At the r2SCAN level, BaLa₂ZnO₅ [I4/mcm, no. 140] shows a lattice thermal conductivity along a at 300 K by the Boltzmann equation in r2SCAN of 2.38 W/(m K), a lattice thermal conductivity along b at 300 K by the Boltzmann equation in r2SCAN of 2.38 W/(m K), a lattice thermal conductivity along c at 300 K by the Boltzmann equation in r2SCAN of 2.77 W/(m K), a free path beyond which half of the heat is carried at 300 K by the Boltzmann equation in r2SCAN of 15.2 nm, a mean lattice thermal conductivity with one isotope of each element at 300 K by the Boltzmann equation in r2SCAN of 2.51 W/(m K) and a share of the heat-carrying phonons' scattering that is by four-phonon collisions at 300 K by the Boltzmann equation in r2SCAN of 11.1 %.